AlN, layered hexagonal, buckling suppressed by constraint, La dopant on 8.33% of cation sites, ε$_{xx}$ = ε$_{yy}$ = -2% referred to the wurtzite phase's (0001) plane, one SQS realization, Al$_{44}$La$_4$N$_{48}$; r2SCAN (remark: not checked against measurements); energy relative to the wurtzite film 522.9 meV per formula unit
layered hexagonal GaN with buckling suppressed by constraint, coherent with the wurtzite (0001) plane under -2% biaxial strain; RPA@r2SCAN on r2SCAN+rVV10 geometries (remark: not checked against measurements); energy relative to the wurtzite film 721.7 meV per formula unit
layered hexagonal (held flat) AlN, clamped to the wurtzite phase's (0001) plane at +3% biaxial strain; RPA@r2SCAN on r2SCAN+rVV10 geometries (remark: not checked against measurements); energy relative to the wurtzite film 219.0 meV per formula unit
AlN, layered hexagonal, buckling suppressed by constraint, Sc dopant on 16.7% of cation sites, ε$_{xx}$ = ε$_{yy}$ = +2% referred to the wurtzite phase's (0001) plane, one SQS realization, Al$_{40}$Sc$_8$N$_{48}$; r2SCAN (remark: not checked against measurements); energy relative to the wurtzite film 203.3 meV per formula unit